Simulation summary

tetragonal AgCuAl₂S₄ (001) surface (I-42m), Cu (out of AgCu) termination above 2 S, from the bulk band edges / r2SCAN / ionization potential 5.06 eV